Computed values

## Ta4Te5S3 (Pm)
DFT-LDA results
remark: doubtful: it includes the strain energy of another functional's geometry
mixing energy relative to TaS2 and TaTe2 in the R3m structure: -0.420 meV atom⁻¹